PET-MAD-S 1.6 (machine-learned potential) run on zirconium tungsten molybdenum nitride ZrWMoN2 (Cc) (remark: without LO-TO splitting) finished: highest optical phonon frequency at Γ = 630 cm⁻¹
MACE-MPA-0 (machine-learned potential) run on hafnium zirconium copper silicide HfZrCuSi4 (Cmcm) (remark: without LO-TO splitting) finished: highest optical phonon frequency at Γ = 403 cm⁻¹
PBEsol run on CoCu2Al (R3m) (remark: without LO-TO splitting) finished: highest optical phonon frequency at Γ = 343 cm⁻¹
PBEsol run on intermetallic CoPt2Pd (R-3m) (remark: without LO-TO splitting) finished: highest optical phonon frequency at Γ = 265 cm⁻¹
PET-OMat-S (machine-learned potential) run on intermetallic Ti4FePd3 (P4/mmm) (remark: without LO-TO splitting) finished: highest optical phonon frequency at Γ = 293 cm⁻¹
PET-MAD-S 1.6 (machine-learned potential) run on BaCaZn2Sn2 (P-3m1) (remark: doubtful: it relaxed to a cell whose proportions differ from the given one's by over 8%; without LO-TO splitting) finished: highest optical phonon frequency at Γ = 183 cm⁻¹
EAM (force field) run on MgPd2Cu (Fm-3m) (remark: without LO-TO splitting) finished: highest optical phonon frequency at Γ = 343 cm⁻¹
PBEsol run on Ti4CP2N (P-3m1) (remark: without LO-TO splitting) finished: highest optical phonon frequency at Γ = 602 cm⁻¹
PET-OMAD-S (machine-learned potential) run on intermetallic Mg5AgSn4 (P4/mmm) (remark: without LO-TO splitting) finished: highest optical phonon frequency at Γ = 218 cm⁻¹
PBEsol run on intermetallic RuNi2Cu (R3m) (remark: without LO-TO splitting) finished: highest optical phonon frequency at Γ = 293 cm⁻¹
PET-OMat-S (machine-learned potential) run on scandium hafnium phosphide ScHfP2 (I4_1/amd) (remark: without LO-TO splitting) finished: highest optical phonon frequency at Γ = 343 cm⁻¹
PET-MAD-S 1.6 (machine-learned potential) run on intermetallic SrAg2In5 (Immm) (remark: without LO-TO splitting) finished: highest optical phonon frequency at Γ = 164 cm⁻¹